* ordered GaP0.75Sb0.25 (I-42m), (100)-oriented surface, 8.4 Å thin film: PBEsol (remark: doubtful: the cells may differ in a second way, such as a distortion that only some of them made, so their differences needn't come from the stated change) E_vac − EF 4.75 eV
* Ir2Sc3Zn (P4/mmm), (101)-oriented surface, 12.1 Å thin film: v2-sregTM E_vac − EF 3.88 eV
* Ge3Nb4V (I4/mcm), (101)-oriented surface, 11.2 Å thin film: HSE06 N(E) within ~0.2 eV of EF 0.396 states/eV per atom
* MgNi4Sc5 (P4/mmm): HISS theoretical band gap Eg 0.00 eV